formula; system; method; remark; result
slab model of the antipolar orthorhombic Pbca HfO2 (001) surface (free-standing, 6 cation layers); -1.5% biaxially strained bare slab, indexed to a 10.0 × 5.2 × 5.0 Å cell; one-shot HSE06 on r2SCAN+rVV10 orbitals and geometries; "not checked against measurements; the k-mesh can miss a band edge"; bulk-referenced electron affinity (average of the two surfaces) 2.32 eV
m-Hf0.5Zr0.5O2 (-111) slab in vacuum (P21/c, 5 cation layers); Hf/Zr/Hf/Zr plane sequence, 4 substitutional NH on O sites per side per 44 Å² cell; one-shot HSE06 on r2SCAN+rVV10 orbitals and geometries; "not checked against measurements; sensitive to the arrangement of H; the k-mesh can miss a band edge"; "E_EA from the bulk CB edge on the high-vacuum-level side of the film 0.70 eV; E_ea relative to the bulk conduction-band edge (face with the lower vacuum energy) 0.27 eV"
a free-standing (100) film of 8 cation layers cut from anatase (I41/amd) TiO2; 2×1 cell, with 4 × (O replaced by NH) on each face per 72 Å² cell; one-shot HSE06 on r2SCAN+rVV10 orbitals and geometries; "not checked against measurements; sensitive to the arrangement of H; one-shot gaps come out too wide in this compound; the k-mesh can miss a band edge"; bulk-referenced electron affinity (average of the two surfaces) 3.29 eV
a free-standing (011) film of 8 cation layers cut from polar orthorhombic (Pca21) ZrO2; polar axis c, at +1.5% biaxial strain, with 1 × (OH⁻ added on the positive face and H⁺ added on the negative face) per 39 Å² cell; HSE06 on r2SCAN+rVV10 geometries; "not checked against measurements; sensitive to the arrangement of H; the k-mesh can miss a band edge"; "electron affinity χ of the positively poled surface, referenced to the bulk conduction band minimum 2.69 eV; electron affinity χ of the negatively poled surface, referenced to the bulk conduction band minimum 1.11 eV"
a free-standing (110) film of 9 cation layers cut from rock salt (Fm-3m) AlN; bare; one-shot HSE06 on r2SCAN+rVV10 orbitals and geometries; "not checked against measurements; the k-mesh can miss a band edge"; bulk-referenced electron affinity (average of the two surfaces) 0.07 eV
unsupported (0001) nanosheet of 6 cation layers taken from the wurtzite polymorph of ZnO (P6_3mc); 2 by 2 cell, the positive face taking up 2 F⁻ and the negative face the same number of H⁺ for every 36 Å²; one-shot HSE06 on r2SCAN+rVV10 orbitals and geometries; "not checked against measurements; sensitive to the arrangement of H; the k-mesh can miss a band edge"; "electron affinity χ of the positively poled surface, referenced to the bulk conduction band minimum 5.41 eV; electron affinity χ of the negatively poled surface, referenced to the bulk conduction band minimum 3.32 eV"